{"formula": "TiGeO₄", "sg": "#65", "xc": "r2SCAN", "D_calc [g cm⁻³]": 5.17, "energy relative to competing phases [meV/atom]": 15, "cohesive energy per atom [eV per atom]": 5.88}
{"formula": "KNb₇O₉", "sg": "#123", "xc": "r2SCAN", "D_calc [g cm⁻³]": 6.37, "energy relative to competing phases [meV/atom]": -8, "cohesive energy per atom [eV per atom]": 6.60, "DOS(EF) [per eV per atom]": 0.21}
{"formula": "PbZrO₄", "sg": "#13", "xc": "HSEsol", "net magnetization [μ_B/atom]": 0.00}
{"formula": "BeGeN₂", "sg": "#33", "xc": "r²SCAN+U", "lattice thermal conductivity along the a axis at 300 K from the Boltzmann transport equation with r2SCAN+U [W m⁻¹ K⁻¹]": 65.23, "lattice contribution to the thermal conductivity along b at 300 K (Peierls–Boltzmann equation, r2SCAN with a Hubbard U correction) [W m⁻¹ K⁻¹]": 68.83, "c-axis lattice thermal conductivity at 300 K from the Boltzmann transport equation with r2SCAN+U [W m⁻¹ K⁻¹]": 67.67, "lattice thermal conductivity along the most conductive direction at 300 K (BTE, r2SCAN+U) [W m⁻¹ K⁻¹]": 68.83, "MFP above which phonons contribute half of κL at 300 K from the Boltzmann transport equation with r²SCAN+U [nm]": 293.8, "κl,avg (300 K, isotopically pure, BTE, r²SCAN+U) [W m⁻¹ K⁻¹]": 78.83}
{"formula": "A15 triniobium aluminide", "sg": "#223", "xc": "r2SCAN", "color coordinate difference a* − b*": -3.1}
{"formula": "La6WO12", "sg": "R-3", "xc": "HSE06", "a-axis lattice thermal conductivity at 300 K (BTE, HSE06) [W m⁻¹ K⁻¹]": 2.82, "κ_lat along the b axis at 300 K from the phonon Boltzmann equation in HSE06 [W m⁻¹ K⁻¹]": 2.82, "HSE06 κph(300 K) along the crystallographic c axis from the Peierls–Boltzmann equation [W m⁻¹ K⁻¹]": 3.35, "MFP below which phonons contribute 50% of κ_lat at 300 K (HSE06, BTE) [nm]": 24.1, "direction-averaged LTC in the isotopically pure limit at 300 K (phonon BTE at the HSE06 level) [W m⁻¹ K⁻¹]": 3.00, "proportion of heat-carrying phonon scattering due to 4-phonon interactions at 300 K (Peierls-Boltzmann equation, HSE06 hybrid functional) [%]": 7.0}
{"formula": "SmPtGe", "sg": "#62", "xc": "r2SCAN", "Fermi-surface variation of the superconducting energy gap Δ calculated with r2SCAN [%]": 47, "r2SCAN superconducting coherence length in the clean limit [nm]": 239, "λL (clean limit, r2SCAN) [nm]": 66, "r2SCAN-calculated λ × mean-squared phonon energy [meV²]": 87, "logarithmic average phonon frequency ω_log [meV]": 10.4}
{"formula": "SnTe₂ (tin ditelluride)", "sg": "#164", "xc": "optB86b-vdW", "net magnetization [μ_B/atom]": 0.00}
{"formula": "Cu₂Al₂TeS₃", "sg": "#5", "xc": "HSE06", "E_f [eV per atom]": -0.83}
{"formula": "BiCu3Se4", "sg": "I-42m", "xc": "r²SCAN+rVV10", "rigidity modulus [GPa]": 16, "Young's modulus (Y) [GPa]": 45}
{"formula": "ZrTa₂N", "sg": "#129", "xc": "r2SCAN", "rigidity modulus [GPa]": 82, "Young's modulus (Y) [GPa]": 219}
{"formula": "ZrTa₅C₆", "sg": "#12", "xc": "r²SCAN, from the optical spectrum", "Drude plasma frequency [eV]": 6.86}
{"formula": "ZrPd₂P₂", "sg": "#164", "xc": "phonons alone in r²SCAN, at 300 K", "r2SCAN electron mean free path at 300 K, including any spin-orbit correction [nm]": 4.1, "phonon-limited electrical resistivity at 300 K [μΩ·cm]": 23.44}
{"formula": "Ga4SnSb2Te", "sg": "I-4", "case": "(100) surface", "xc": "r²SCAN+rVV10", "γ_surf [J/m²]": 0.75}
{"formula": "Li₂MnF₆ (lithium hexafluoromanganate(IV))", "sg": "#136", "xc": "r²SCAN+U", "remark": "the magnetic order is undecided", "net magnetization [μ_B/atom]": 0.33}
{"formula": "Dy4Tl5", "sg": "P63/mcm", "xc": "r2SCAN", "intermediate principal plasma energy normalized to the largest": 0.71, "solar absorptance of a flat surface [%]": 35, "localised surface plasmon Q factor (−ε1/ε2) for 1550 nm light": 0.37, "reflectance at 1550 nm [%]": 75, "reflectivity difference ΔR between polarisations at λ = 1550 nm [points]": 1}